compound & symmetry & method & remark & energy of mixing from TaS2 and TaSe2 in the R-3m structure [meV/atom] \\
\hline
Ta4Se7S & Cm, monoclinic & rev-vdW-DF2 & doubtful: it includes the strain energy of another functional's geometry & 0.758 \\